{"formula": "In2Ag6Au", "sg": "C2/m", "case": "neutral Ag_In, supercell of 36 atoms", "xc": "DFT-PBEsol", "mean density of states in a window of roughly ±0.4 eV centred on E_F [states/eV per atom]": 0.280}
{"formula": "WC-type ZrSe", "case": "neutral Se_Zr, supercell of 54 atoms", "xc": "GFN1-xTB (tight binding)", "remark": "doubtful", "mean density of states in a window of roughly ±0.4 eV centred on E_F [states/eV per atom]": 2.804}
{"formula": "Ni3PdFe5Mn", "sg": "P4mm", "case": "Mo_Fe (site 2 of 5), with 20% molybdenum", "xc": "PBEsol+SOC", "mean density of states in a window of roughly ±0.4 eV centred on E_F [states/eV per atom]": 1.040, "net spin magnetisation per cell [Bohr magnetons]": 15.53, "highest spin moment of any atom [Bohr magnetons]": 3.013, "max. abs. orbital moment on a single atom [Bohr magnetons]": 0.064}
{"formula": "CuAl2O4", "sg": "Fddd", "case": "Ge substituting for Cu, 1 in 4", "xc": "DFT (r2SCAN)", "remark": "doubtful: the cells may differ in a second way, such as a distortion that only some of them made, so their differences needn't come from the stated change", "mean density of states in a window of roughly ±0.4 eV centred on E_F [states/eV per atom]": 0.249}
{"formula": "Au2Y7Te2", "sg": "Imm2", "case": "Ag_Au, substituted fraction x = 1/6", "xc": "SCAN+rVV10", "mean density of states in a window of roughly ±0.4 eV centred on E_F [states/eV per atom]": 0.857}
{"formula": "AlB6P5As2", "sg": "Cm", "case": "neutral Al_P (site 2 of 5), supercell of 42 atoms", "xc": "r2SCAN-L", "mean density of states in a window of roughly ±0.4 eV centred on E_F [states/eV per atom]": 0.093}
{"formula": "Pd2In3", "sg": "P-3m1", "case": "Pb substituting for In (6-fold site), 1 in 18", "xc": "MS-PBEl", "mean density of states in a window of roughly ±0.4 eV centred on E_F [states/eV per atom]": 0.284}
{"formula": "fcc Ni", "case": "neutral H_i, supercell of 27 atoms", "xc": "DFT (r2SCAN)", "mean density of states in a window of roughly ±0.4 eV centred on E_F [states/eV per atom]": 1.186, "spin polarisation near the Fermi level [%]": -75.83, "net spin magnetisation per cell [Bohr magnetons]": 19.33, "highest spin moment of any atom [Bohr magnetons]": 0.769}
{"formula": "SnLaMg", "sg": "P6_3/mmc", "case": "Al_Sn, substituted fraction x = 1/12", "xc": "DFT-PBEsol", "mean density of states in a window of roughly ±0.4 eV centred on E_F [states/eV per atom]": 0.459}
{"formula": "Ta3Nb3B8", "sg": "P-1", "xc": "r2SCAN+rVV10", "mean density of states in a window of roughly ±0.4 eV centred on E_F [states/eV per atom]": 0.272}
{"formula": "Y8Te", "sg": "P-62m", "xc": "vdW-DF3-opt2", "mean density of states in a window of roughly ±0.4 eV centred on E_F [states/eV per atom]": 1.277}
{"formula": "Al3ZnSc2", "sg": "R-3m", "case": "Hf_Sc, substituted fraction x = 1/8", "xc": "hybrid DFT (HSE06)", "mean density of states in a window of roughly ±0.4 eV centred on E_F [states/eV per atom]": 0.523}
{"formula": "Hf3NaO6", "sg": "Cm", "xc": "GAM", "mean density of states in a window of roughly ±0.4 eV centred on E_F [states/eV per atom]": 0.328}
{"formula": "Cr10WRe", "sg": "P-1", "xc": "LAK", "mean density of states in a window of roughly ±0.4 eV centred on E_F [states/eV per atom]": 0.694}
{"formula": "Ca9In3O2", "sg": "P-3m1", "case": "Sn substituting for In (site 2 of 2), 1 in 6", "xc": "MS1", "mean density of states in a window of roughly ±0.4 eV centred on E_F [states/eV per atom]": 0.599}
{"formula": "IrCrTi2", "sg": "P4/mmm", "case": "Ag_Ir, substituted fraction x = 1/8", "xc": "DFT-PBEsol", "mean density of states in a window of roughly ±0.4 eV centred on E_F [states/eV per atom]": 0.915, "spin polarisation near the Fermi level [%]": -5.43, "net spin magnetisation per cell [Bohr magnetons]": 0.970, "highest spin moment of any atom [Bohr magnetons]": 0.163}
{"formula": "Pd5Au", "sg": "C2/m", "case": "neutral Au-on-Pd antisite (site 3 of 3), 36-atom cell", "xc": "DFT-PBEsol", "mean density of states in a window of roughly ±0.4 eV centred on E_F [states/eV per atom]": 1.501}
{"formula": "AuK2Br4", "sg": "P4/mmm", "case": "neutral Au_Br, supercell of 28 atoms", "xc": "DFT (LDA)", "mean density of states in a window of roughly ±0.4 eV centred on E_F [states/eV per atom]": 0.198}
{"formula": "Li2HgHF6", "sg": "C2/m", "case": "neutral Li vacancy, 30-atom cell", "xc": "DFT-PBEsol", "mean density of states in a window of roughly ±0.4 eV centred on E_F [states/eV per atom]": 0.242}
{"formula": "Sb3Se4", "sg": "R-3m", "xc": "BEEF-vdW", "mean density of states in a window of roughly ±0.4 eV centred on E_F [states/eV per atom]": 0.411}
{"formula": "Sc5SiSe4", "sg": "I4/m", "xc": "OFR2", "mean density of states in a window of roughly ±0.4 eV centred on E_F [states/eV per atom]": 0.496}
{"formula": "NiCoSi4", "sg": "Pmmn", "case": "neutral C_i, supercell of 24 atoms", "xc": "AM05", "mean density of states in a window of roughly ±0.4 eV centred on E_F [states/eV per atom]": 0.232}
{"formula": "AgZrHf", "sg": "I4mm", "xc": "HSEsol", "mean density of states in a window of roughly ±0.4 eV centred on E_F [states/eV per atom]": 0.369}
{"formula": "RhBa2", "sg": "P4_2/mnm", "xc": "HISS", "mean density of states in a window of roughly ±0.4 eV centred on E_F [states/eV per atom]": 0.721}